Computed values

r2SCAN predicts that PdBi2 (#139) has a net magnetization of 0.00 μB per atom.
r2SCAN+U gives RbCuO (#63) (NSP calculation) an E_f of -1.10 eV/atom.
r2SCAN+rVV10 gives AuScTe3 (#166) a ρ of 7.11 g cm⁻³, an energy relative to the most stable decomposition products of 114 meV/atom, an atomization energy per atom of 3.75 eV/atom and a Fermi-level density of states of 0.21 per eV per atom.
r2SCAN gives AlGe3N5 (Cmc21) an E_f of -0.39 eV/atom.
r2SCAN+U predicts that NiIr2O5 (Pmn21) has a site magnetic moment (max.) of 1.68 μB, a J_s of 0.00 T, an abs((N_↑ − N_↓)/(N_↑ + N_↓)) at E_F of 0.00 % and a lowest energy among non-FM spin configurations, referenced to FM of -79 meV per magnetic atom.
the Wannier-Mott model (on r2SCAN's masses and permittivity) predicts that Ag2GeS3 (#36) (remark: by the Wannier-Mott model) has a calculated exciton binding energy included in the optical gap of 0.03 eV.
r2SCAN+rVV10 gives Ta3SiBi2 (P4/nmm) an average volume per atom of 22.1 Å^3/atom.
r2SCAN+rVV10 gives LaNi2Au3Sb4 (#166) a ρ of 9.68 g cm⁻³, an energy relative to the most stable decomposition products of 262 meV/atom, an atomization energy per atom of 3.88 eV/atom and a Fermi-level density of states of 0.53 per eV per atom.
r2SCAN gives WMnCo2 (#11) an average volume per atom of 12.5 Å^3/atom.
r2SCAN gives Ba2La2NiAs4 (#14) a ρ of 5.58 g cm⁻³, an energy relative to the most stable decomposition products of 82 meV/atom, an atomization energy per atom of 4.45 eV/atom and a Fermi-level density of states of 0.43 per eV per atom.
r2SCAN gives Ba3O2(O2) (#139) an average volume per atom of 19.7 Å^3/atom.
r2SCAN+U predicts that Co2GeO5 (C2/c) has an average volume per atom of 8.8 Å^3/atom.
r2SCAN gives Ga3AlO6 (R3) a ρ of 5.90 g cm⁻³, an energy relative to the most stable decomposition products of 19 meV/atom and an atomization energy per atom of 5.29 eV/atom.
r2SCAN+rVV10 predicts that chromium dichloride (CrCl2) (#14) has a ρ of 3.20 g cm⁻³, an energy relative to the most stable decomposition products of 38 meV/atom and an atomization energy per atom of 3.53 eV/atom. Experiment gives CrCl2 (Pnnm) a density of 2.88 g/cm³ (298 K) and a cohesive energy of 3.58 eV per atom (heats of formation).
diffusion Monte Carlo on cohesion (with LDA's fixed nodes, against r2SCAN) predicts that calcium ferrite-type CaAl2O4 (Pnma) has a DMC correction to the cohesive energy of -0.04 eV/atom.
r2SCAN predicts that Mg3MoN4(1-21) (#2) has a surface energy γ of 1.12 J/m2.
r2SCAN+rVV10 gives AlSn2Bi (#2) a net magnetization of 0.00 μB per atom.
r2SCAN+rVV10 predicts that ScPd2Bi (#225) has a calculated bandgap energy of 0.00 eV.
r2SCAN predicts that MnZr3N5 (#8) (remark: the magnetic order is undecided) has a site magnetic moment (max.) of 3.12 μB, a J_s of 0.00 T and an abs((N_↑ − N_↓)/(N_↑ + N_↓)) at E_F of 0.00 %.
r2SCAN gives ScCo4Al8 (#139) (remark: the magnetic order is undecided) a site magnetic moment (max.) of 0.71 μB, a J_s of 0.00 T, an abs((N_↑ − N_↓)/(N_↑ + N_↓)) at E_F of 0.00 % and a lowest energy among non-FM spin configurations, referenced to FM of -2 meV per magnetic atom.
r2SCAN+U predicts that Cr2SbO6 (#136) has a bulk elastic modulus of 232 GPa.
r2SCAN predicts that Ni4Pd4Ag (#139) has a ρ of 10.66 g cm⁻³, an energy relative to the most stable decomposition products of 32 meV/atom, an atomization energy per atom of 4.20 eV/atom and a Fermi-level density of states of 0.58 per eV per atom.
HSEsol gives sodium tetratungstate (Na2W4O13) (#2) an E_f of -2.12 eV/atom.
r2SCAN+U+rVV10 gives MnFe3In2O9 (Cmcm) a ρ of 5.81 g cm⁻³ and an energy relative to the most stable decomposition products of 46 meV/atom.
r2SCAN predicts that BaLaV4As4 (#123) has a bulk elastic modulus of 74 GPa.
r2SCAN gives ZrTi2Mn3(12-32) (#160) a surface energy γ of 1.95 J/m2.
r2SCAN predicts that LaPtNbO6 (#11) has a calculated minimum direct band gap of 2.27 eV.
r2SCAN predicts that InAl3O6 (#61) has an E_f of -2.88 eV/atom.
r2SCAN gives ZrRu2O5 (#63) an average volume per atom of 12.4 Å^3/atom.
r2SCAN predicts that Co3NiPt5 (I4mm) has a site magnetic moment (max.) of 2.23 μB, a J_s of 0.86 T, an abs((N_↑ − N_↓)/(N_↑ + N_↓)) at E_F of 63 % and a lowest energy among non-FM spin configurations, referenced to FM of 8 meV per magnetic atom.
r2SCAN predicts that Co3Pt7 (#12) has a site magnetic moment (max.) of 2.27 μB, a J_s of 0.72 T, an abs((N_↑ − N_↓)/(N_↑ + N_↓)) at E_F of 25 % and a lowest energy among non-FM spin configurations, referenced to FM of 30 meV per magnetic atom.
r2SCAN gives Na3BiO4 (#13) a net magnetization of 0.00 μB per atom.